Compound; Functional; Remark; Relative stability of substitutional Co (energy above the lowest-energy Co state there) [eV]; Excess energy of the Co_Cu–V_Cu defect complex over the most favorable Co state there [eV]; ΔE_int for Co (interstitial or interstitialcy, relative to the most stable Co state there) [eV]
Co diffusion along the Σ9 (114)[1-10] STGB in fcc Cu; r2SCAN meta-GGA; this method missed its lab check; 0.00; 0.88; 1.75